Calculated properties

Within PBEsol, the band of the O-H stretch of weakly hydrogen-bonded OH bonded to Si (the higher in wavenumber of 2 such; 2 modes per cell) at the reacting site before the step O-H* + SiMe3(NEt2) → O-SiMe2(NEt2)* + CH4 on α-cristobalite SiO2(101) with 4.9 single silanols per nm² (1.6 nm² cell) is found to have a d_avg of the bonds involved in the stretching mode of 0.979 Å.

Within rev-vdW-DF2, the band of the antisymmetric N-H stretch of weakly hydrogen-bonded NH2 bonded to Hf and Si (one mode per cell) at the reacting site before the step N-H* + N-HfCl3* → (N)2HfCl2* + HCl (earlier: HfCl4 binds at N-H and loses Cl as HCl) on β-Si3N4(0001) with 6.0 NH2/nm² and 6.0 NH/nm² (1.5 nm² cell) is found to have a d_avg of the bonds involved in the stretching mode of 1.023 Å.

The band of the C-C stretch of CH bonded to two C and Ru (mixed with the bend of CH bonded to two C and Ru; C-C stretch of CH2 bonded to two C; the highest in wavenumber of 3 such; one mode per cell) at the reacting site after the step Si-H* + Ru(EtCp)(dmpd) → Si-Ru(EtCp)* + Hdmpd (dmpd = 2,4-dimethylpentadienyl) on Si(100)-(2×1)-H phase with all dimers doubly occupied as H–Si–Si–H (1.2 nm² cell) was studied in r²SCAN+rVV10 (remark: the product may have lower forms), where its d_avg of the bonds involved in the stretching mode equals 1.428 Å, its bond-projected interatomic force constant in Cartesian coordinates equals 27.7 eV/Å² and its weight of the assigned motion in the band equals 35 %.